Simulation summary

Compound, Case, Theory, "min. Ni-Mo interatomic distance, d_min [Å]", q_Bader(Ni solute) [e], "Grain boundary expansion relative to the clean boundary, measured along the boundary normal [Å]"
Ni at the Σ5 (001) twist grain boundary in bcc Mo, "substituting for Mo, 1.01 solute atoms per nm²", r²SCAN, 2.49, -0.64, -0.04